Simulation summary

* am-Ga2O3, Ga atom (bonded to 6 O at 1.95 to 2.09 Å), defect-free, quenched sample 8: LAK on r2SCAN geometries (remark: such values missed their lab check; a learned potential made the glass) ⁷¹Ga quadrupolar coupling constant C_Q -7.3 MHz
* hydroxylated monoclinic HfO2(-111), with 2.3 terminal OH and 2.3 bridging OH per nm², C atom (in C5H12CuSi; bonded to 3 H and Si; one of 3 alike) of the adsorbed product of the step O-H* + Cu(hfac)(vtms) → O-Cu(vtms)* + Hhfac (vtms = vinyltrimethylsilane), coverage 0.76 per nm²: r2SCAN on r2SCAN+rVV10 geometries (remark: the product may have lower forms) Bader effective charge of carbon in the ground state -0.73 e, final-state Bader charge of C, including the core-hole charge -1.38 e, core-hole-induced increase in the adsorbate's Bader electron count (overestimates CT) 0.11, spread of the C 1s initial-state shifts across like atoms (highest minus lowest) 0.31 eV
* solid Os(C17H29)(CO)2H (C17H29 has SMILES CC(C)c1c[c-](C(C)C)c(C(C)C)c1C(C)C), molecular crystal, space group C2/c, 4 formula units per primitive cell, hypothetical packing copied from the Ru analogue, an ordered model of a disordered crystal: PBE0-D4//rev-vdW-DF2 (remark: the same calculation in rev-vdW-DF2 missed its lab check on differences between like compounds; melting and decomposition are ignored; this method overstates metal-organics' vapor pressures, on average over tenfold) common logarithm of the equilibrium vapor pressure in Pa at 25 °C 0.2, common logarithm of the equilibrium vapor pressure in Pa at 75 °C 2.7, common logarithm of the equilibrium vapor pressure in Pa at 125 °C 4.5, common logarithm of the equilibrium vapor pressure in Pa at 175 °C 5.9, equilibrium sublimation temperature at p = 1 Torr 336 K
* HfZrO4 in Pc, Ti on Hf's site next to Y on Zr's site, polar orthorhombic phase, Hf and Zr in alternate (001) planes, charge -1, atom: O with 1 Ti at 1.87 Å, 1 Zr at 2.14 Å and 1 Y at 2.18 Å, 1.9 Å from the defect: HSE06 ΔSCF on r2SCAN geometries (remark: such values missed their lab check) O 1s core-level shift relative to the same site in the perfect crystal -0.27 eV, O 1s binding energy minus its site-averaged value in the defect-free lattice -0.51 eV
* Br-covered Si(001)-2×1, neutral Bi atom on Si's site, 2.36 nm² cell: r2SCAN+rVV10 mean distance from bismuth in the sixth atomic layer to its bonded host neighbours 2.63 angstrom, mean bismuth–host bond length in the ninth atomic layer 2.62 angstrom, mean Bi–host bond distance, layer 1, with the site's Br absent 2.72 angstrom
* Hf in P63/mmc, Pd migration by the interstitial mechanism: r2SCAN (remark: not checked against measurements; activation energies built on it missed their lab check) activation energy for migration within the (001) plane 0.03 eV, migration energy for three-dimensional diffusion 0.07 eV
* H_i in a-In-Ga-Zn-O (In:Ga:Zn = 1:1:4), 156-atom sample no. 1, Fermi level at the conduction band minimum, against ½H2: DD-PBE0 (remark: a learned potential made the glass; not checked against measurements) energy of formation at the most favourable site (charge -1, only the hydride included at -1) 0.39 eV
* aqueous cleavage of the Si-H bond of SiH-H at an edge of a ten-atom, H-capped silicon cage mimicking a (100) face, by NH2O⁻, 3 further explicit waters, etchant at 1 mol/L, associative path: ωB97M-V/SMD//B3LYP-D4 (remark: this method missed its lab check) Gibbs energy of activation at 25 °C taken as the largest increase from the reactants or any preceding minimum 65.5 kJ mol⁻¹, log10 of the pseudo-first-order Eyring rate constant per bond in s⁻¹ at 25 °C and 1 mol/L etchant 1.3, log_10 of the per-bond second-order Eyring rate constant (M⁻¹ s⁻¹) at 25 °C in the dilute limit 1.3
* a-In–Ga–Zn–O with cation ratio In:Ga:Zn = 10:1:1, Ga atom (neighbours O at 1.80, 1.82, 1.84 and 1.94 Å; nearest metal In at 3.01 Å; 2.23 Å from the defect) at an O vacancy (charge +2; the missing O was bonded to 3 In and 1 Ga; nearest metals Ga at 2.2 Å, In at 2.3 Å, In at 2.8 Å and Ga at 3.9 Å): LAK ΔSCF on r2SCAN geometries (remark: not checked against measurements; a learned potential made the glass; includes a lasting rearrangement of the glass; without the cell's charged background, about 0.2 eV higher per unit of positive charge) Ga 2p XPS binding energy shift vs. the mean over Ga atoms in the defect-free film 0.37 eV
* β-ZrF4(100) with one additional formula unit of ZrF4, reaction ZrBr* + F* + HBr(g) → ZrBr2* + HF(g) at the added Zr atom (originally bonded to 6 F), 1.54 nm² cell: r2SCAN+rVV10 (remark: not checked against measurements) reaction energy of the ligand uptake step 0.23 eV
* θ-Al2O3 in C2/m, Mg on Al's site next to Si on Al's site, in its lowest form at each charge: HSEsol (remark: the pair may not be bound; not checked against measurements) minimum eigenvalue of the elastic dipole tensor P(q = -2), electron chemical potential at the VBM (positive for a defect that expands the host) 4.2 eV, middle principal elastic dipole moment at charge -2, Fermi level at VBM (sign convention: positive expands the crystal) 12.1 eV, P_max(q = -2, EF = E_VBM), largest eigenvalue of the elastic dipole tensor (positive = expansion) 20.8 eV
* gas-phase abstraction pathway from W(CH3)6 + H to W(CH2)(CH3)5 + H2: transition-state theory with Eckart tunneling on ωB97M-V//ωB97X-D3(BJ) (remark: not checked against measurements) log₁₀ reaction probability per collision (100 °C, high-pressure limit) -4.9, log₁₀ reaction probability per collision (200 °C, high-pressure limit) -4.4, log₁₀ reaction probability per collision (300 °C, high-pressure limit) -3.9, log₁₀ reaction probability per collision (400 °C, high-pressure limit) -3.6